| Compound | Space group | Method | Mean electron effective mass [m_e] |
|---|---|---|---|
| rhombohedral RbLaSe₂ | #166 | PBEsol | 0.59 |